First-principles data

Q: What does DFT (PBEsol) give for Ge1 O6 Se2 [P2₁/c]?
A: The low-frequency dielectric constant is 8.4.

Q: What does r2SCAN+D4 give for ordered Mg₀.₂Zn₀.₈Te [I4̄m2]?
A: The low-frequency dielectric constant is 9.7.

Task: estimate the DFT (r2SCAN) result for Al1 In1 S4 Zn1 [I4̄] (under biaxial strain of -1.5% in the (100) plane).
Answer: low-frequency dielectric constant 8.3

Q: What does DFT (PBEsol) give for NaHBrI [Pm]?
A: The low-frequency dielectric constant is 8.8.

Task: estimate the DFT (r2SCAN) result for H6 Na1 Os1 Sc1 [F4̄3m].
Answer: low-frequency dielectric constant 16.3

Task: estimate the DFT (PBEsol) result for CdZn3Te4 [P-4m2] (-1.6% biaxial strain in the (001) plane) (remark: doubtful).
Answer: low-frequency dielectric constant 11.6

Task: estimate the DFT (PBEsol) result for O5 Y2 Zr1 [Cmc2₁] (at the lattice parameters of Bi₂ZrO₅).
Answer: low-frequency dielectric constant 13.1

Q: What does DFT (PBEsol) give for wolframite-type scandium orthoniobate [P2/c] (under biaxial strain of +2% in the (001) plane)?
A: The low-frequency dielectric constant is 27.1.

Task: estimate the DFT (PBEsol) result for TaNO [C2/m].
Answer: low-frequency dielectric constant 36.1

Task: estimate the DFT (PBEsol) result for Br1 Ca1 I2 K1 [P1] (+3% biaxial (001) strain at constant perpendicular cell length).
Answer: low-frequency dielectric constant 6.9

Task: estimate the DFT (r2SCAN) result for barium monoaluminate [C2] (ε_[001] = -3.6%, uniaxial).
Answer: low-frequency dielectric constant 10.5

Q: What does DFT (r2SCAN) give for ordered Sc₁.₅Ga₀.₅YN₃ [P3m1] (at the lattice parameters of Sc₃In₂GaN₆)?
A: The low-frequency dielectric constant is 12.0.

Task: estimate the r2SCAN+D3(BJ) result for RbNaLiH3 [Imm2].
Answer: low-frequency dielectric constant 16.4

Task: estimate the DFT (PBEsol) result for Al1 In2 Lu1 S1 Se5 [P1] (remark: doubtful).
Answer: low-frequency dielectric constant 22.1

Q: What does DFT (PBEsol) give for B4 In1 P4 Sb1 [I4̄]?
A: The low-frequency dielectric constant is 12.9.

Q: What does DFT (r2SCAN) give for Cs1 I2 [C2/m] (under +2.25% shear between [010] and [100])?
A: The low-frequency dielectric constant is 11.2.